compound  symmetry  case  method  remark  result  observed
rhombohedral Ir  #166  (0001) surface, film thickness 13.3 Å  r2SCAN meta-GGA  -  WF 5.48 eV  Ir (phase not stated): work function 5.4 eV (value at 0 K, vacuum thermionic emission)
orthorhombic Ge₂Si₅C  #38  neutral H interstitial defect, supercell size: 32 atoms  GFN1-xTB (tight binding)  -  density of states N(E) averaged over approximately EF ± 0.4 eV 0.258 states/eV per atom  -
B2 IrAl  -  -  WC  -  density of states N(E) averaged over approximately EF ± 0.4 eV 0.382 states/eV per atom  -
NiAs-type SnCu  -  Cu-site Pt, sublattice concentration 1/16  HSE06 hybrid DFT  -  density of states N(E) averaged over approximately EF ± 0.4 eV 0.268 states/eV per atom  -
hexagonal lanthanum carbide LaC₈  #191  (101̄1) surface, film thickness 9.5 Å  DFT (PBEsol)  -  WF 1.98 eV  -
orthorhombic titanium cobalt germanide TiCoGe  #62  -  PET-OMat-S (machine-learned potential)  -  E_f -0.62 eV atom⁻¹  -
Y3Ta6ON11  Cm  far pair  PET-OMAD-S (machine-learned potential)  -  pair interaction energy E_int (negative values indicate attraction) 1.007 eV  -
tetragonal intermetallic SrLa₂Ag  #99  -  WC  -  density of states N(E) averaged over approximately EF ± 0.4 eV 1.234 states/eV per atom  -
hexagonal magnesium hafnium indium carbide MgHf₄InC₂  #187  In-site Cd, sublattice concentration 1/4  r2SCAN meta-GGA  -  relative change in mean atomic volume -0.053 %  -
orthorhombic barium gallium silicide Ba₂Ga₃Si  #69  neutral Ga-on-Si antisite defect, 24-atom simulation cell, with respect to the elemental phases  vdW-DF  doubtful: it includes the strain energy of another functional's geometry  energy of formation 0.08 eV  -
tetragonal barium zinc aluminum silicide BaZnAlSi₂  #119  -  DFT (PBEsol)  -  density of states N(E) averaged over approximately EF ± 0.2 eV 0.422 states/eV per atom; arithmetic mean of the Voigt and Reuss shear moduli 30.37 GPa; Hill Young's modulus EH 79.17 GPa; elastic stiffness constant C11 99.37 GPa; elastic stiffness constant C12 39.14 GPa; elastic stiffness constant C13 61.62 GPa  -
cubic chromium tin sulfide Cr₄SnS₈  #216  (1 1 0) surface, film thickness 10.6 Å  TM  -  density of states N(E) averaged over approximately EF ± 0.2 eV 0.259 states/eV per atom; spin polarisation near the Fermi level 99.90 %; largest local spin magnetic moment μ_spin 2.997 Bohr magnetons  -
AtCl3  Cmc21  O substituting for Cl (site 3 of 3), 1 in 24  r²SCAN+D3(BJ)  -  lattice parameter along the a axis 6.701 Å; b 10.16 Å; lattice parameter c 7.365 Å; avg. dopant–NN distance 1.904 Å; relative change in mean atomic volume -0.068 %  -
cubic intermetallic ZrRh₂Cu  #225  neutral Zr-on-Cu antisite defect, supercell size: 32 atoms  r2SCAN meta-GGA  -  average outward breathing displacement of the defect's nearest neighbours -0.018 Å; maximum atomic displacement in the host lattice 0.119 Å  -
monoclinic cadmium zinc sulfide CdZnS₂  #8  Cd-site Ga (site 1 of 2), sublattice concentration 1/8  r²SCAN+rVV10  -  substitution energy 1.33 eV  -
Hf3PTe3  P21/m  neutral Hf vacancy (12-fold site), 28-atom cell  BEEF-vdW  -  density of states N(E) averaged over approximately EF ± 0.4 eV 0.413 states/eV per atom  -
orthorhombic hafnium tungsten iridium oxide Hf₂WIrO₈  #35  -  MACE-MPA-0 (machine-learned potential)  -  lowest optical phonon frequency at Γ (imaginary shown as negative) 72.37 cm-1  -
tetragonal titanium vanadium oxide TiVO₄  #109  -  DFT (PBEsol)  without LO-TO splitting  maximum zone-center phonon frequency (no LO-TO splitting) 793 cm-1  -
Al4NP3  Amm2  neutral P vacancy (site 1 of 2), 32-atom cell, from the pure elements  mBEEF  doubtful: it includes the strain energy of another functional's geometry  energy of formation 3.33 eV  -
trigonal SnGe₁₂Si₃  #156  Si-site Sb (site 2 of 3), sublattice concentration 1/9  HSE06 hybrid DFT  -  computed HOMO-LUMO gap 0.000 eV  -
tetragonal scandium iridium cobalt boride ScIrCoB₂  #119  neutral Ir-on-Co antisite defect, supercell size: 25 atoms  MS-B86bl  -  density of states N(E) averaged over approximately EF ± 0.4 eV 0.448 states/eV per atom  -
triclinic Mg₂Hg₄Se₃Te₃  #1  Hg-site Cd (site 3 of 4), sublattice concentration 1/12  DFT (PBEsol)  -  substitution energy -0.58 eV  -
Ta3Nb3Pt2  R32  (10-10) surface, 10.5 Å film  DFT (PBEsol)  -  WF 4.16 eV  -
rhombohedral intermetallic Cs₂Rb₂HgBi₂  #166  -  DFT-LDA  doubtful: the gap is so narrow that the bands may be inverted  electron effective mass 0.22 m_0  -
Pt₃TeSe₅  -  Te-site Bi in a sheet, sublattice concentration 1/4  r2SCAN meta-GGA  -  lattice parameter along the a axis 6.486 Å; thickness d from the bottommost to the topmost atom 2.968 Å; doped-site bond distance d_avg, averaged over the 3 nearest neighbours 2.732 Å; areal strain based on area per atom -0.195 %  -
cubic intermetallic YbIn  #221  neutral Xe interstitial defect, supercell size: 32 atoms  HISS  -  density of states N(E) averaged over approximately EF ± 0.4 eV 0.384 states/eV per atom  -
tetragonal lanthanum nickel copper silicide LaNiCuSi₂  #119  (1 0 0) surface, film thickness 4.1 Å  r²SCAN+SOC  doubtful  density of states N(E) averaged over approximately EF ± 0.2 eV 0.590 states/eV per atom  -
tetragonal TiSiO₄  #113  -  rigid-ion Morse (force field)  -  lowest optical phonon frequency at Γ (imaginary shown as negative) 159.1 cm-1  -
HfPd6Zn5  Cmmm  (010) surface, 18.1 Å film  r2SCAN meta-GGA  -  mean NN distance 2.647 Å; z_max − z_min of the slab's atomic positions 16.47 Å; shortest nearest-neighbor distance 2.616 Å  -
triclinic FrCs₃H₄O₄  #1  -  DFT (PBEsol)  -  arithmetic mean of the Voigt and Reuss shear moduli 11.27 GPa; Hill Young's modulus EH 29.16 GPa; highest phonon frequency at q = 0 for the cell used in the calculation 3332 cm-1; mixing enthalpy with respect to Cmc21 FrHO and Cmc21 CsHO 0.942 meV atom⁻¹; Poisson's ratio (Hill) 0.294; polycrystalline longitudinal sound velocity 2.685 km s⁻¹  -
Co3Cu  R-3m  -  AM05  -  total magnetic moment per atom 1.20 μB/atom  -
triclinic In₃N₂P  #1  N-site Ge (site 3 of 4), sublattice concentration 1/8  r²SCAN+D3(BJ)-ATM  -  substitution energy 1.04 eV  -